Computed values

Zn4Pd3CoSr2 (P-4m2, no. 115); MS-PBEl (remark: doubtful: it includes the strain energy of another functional's geometry); formation energy from the elements: -0.35 eV per atom